Simulation summary

GGA-PBE run on ZrTiSi4 (F222), +1.6% uniaxial strain along [010] finished: cell volume per atom = 15.7 Å³/atom
SevenNet-0 (machine-learned potential) run on TiSnO4 (C2) finished: cell volume per atom = 24.2 Å³/atom